Simulation summary

| Compound | Functional | Mean longitudinal polar phonon [meV] |
|---|---|---|
| PbFCl-type CaHBr | r2SCAN+rVV10 and r2SCAN | 46 |